Task: estimate the DD-r2SCAN result for a Sc-on-Hf substitution paired with a W-on-Hf substitution (Sc<sub>Hf</sub>–W<sub>Hf</sub>) in monoclinic hafnium dioxide (global-minimum configuration found for each charge state) (remark: the supercell may bias an open shell's anisotropy; not checked against measurements).
Answer: slope of the defect formation energy versus biaxial strain in the (001) plane (tensile positive) for charge state 0 96 meV/% and dE_f/dε (uniaxial stress ∥ [100], tensile ε > 0, q = 0) 28 meV/%

Q: What does r2SCAN give for Hf on Al's site next to a vacancy of O in alpha-Al2O3 (R-3c) (in its lowest form at each charge) (remark: the spin is unsure; the supercell may bias an open shell's anisotropy; not checked against measurements)?
A: The change in formation energy per unit tensile biaxial strain in the (001) plane for charge state -1 with the Fermi level at the valence band maximum is -336 meV/%, the dE_f/dε for uniaxial stress ∥ [100] (ε > 0 in tension, q = -1, E<sub>F</sub> = E<sub>VBM</sub>, min. over orientations) is -159 meV/% and the maximum strain derivative of the defect formation energy over orientations, uniaxial tension along [100], charge state -1, Fermi level at the VBM is -69 meV/%.